## YCo2Ge2 [I4/mmm, no. 139], neutral missing yttrium atom (v(Y)), 25-atom cell, from the pure elements
PBEsol results
formation enthalpy: 4.22 eV

## AgAl [R-3m, no. 166], neutral missing aluminum atom (v(Al)), 32-atom cell, Al-rich
MACE-MPA-0 (machine-learned potential) results
formation enthalpy: 0.53 eV

## gamma-HMnO2, neutral missing oxygen atom (v(O)) (3-fold site), 32-atom cell, from the pure elements
r²SCAN+rVV10 results
remark: doubtful: it includes the strain energy of another functional's geometry
formation enthalpy: 4.01 eV

## Ba2CaPbNb4O12 [Fmmm], neutral Nb vacancy, 40-atom cell, from the pure elements
LDA results
remark: doubtful: it includes the strain energy of another functional's geometry
formation enthalpy: 2.49 eV

## HfSi4C5 [I-4, no. 82], neutral native carbon interstitial (C(i)), 40-atom cell, from the pure elements
PET-MAD-S 1.6 (machine-learned potential) results
formation enthalpy: 4.30 eV

## w-BN, neutral missing boron atom (v(B)), under +1.5% of biaxial strain in the (0001) plane, 36-atom cell, B-rich
MACE-MPA-0 (machine-learned potential) results
formation enthalpy: 4.51 eV

## ScAlN2 [P3m1, no. 156], neutral missing nitrogen atom (v(N)) (next to 3 Al and 1 Sc), 36-atom cell, from the pure elements
PBEsol results
formation enthalpy: 4.73 eV

## NaLiNb2O6 [R3], neutral Nb-on-Na antisite, 40-atom cell, from the pure elements
PBEsol results
formation enthalpy: 1.88 eV

## zinc-blende BeSe [F-43m], neutral Se interstitial, 54-atom cell, Se-rich
PET-OMat-S (machine-learned potential) results
formation enthalpy: 4.43 eV

## Hf2SSe3 [P3m1], neutral Hf interstitial, 24-atom cell, from the pure elements
PET-OMat-S (machine-learned potential) results
remark: doubtful: it includes the strain energy of another functional's geometry
formation enthalpy: -0.99 eV

## Li2O [Fm-3m], neutral O interstitial, 48-atom cell, Li-rich
PW91 results
remark: doubtful: it includes the strain energy of another functional's geometry
formation enthalpy: 7.30 eV

## Cd2TiSnO6 [R3], neutral H interstitial, 40-atom cell, from the pure elements
LDA results
remark: doubtful: it includes the strain energy of another functional's geometry
formation enthalpy: 0.36 eV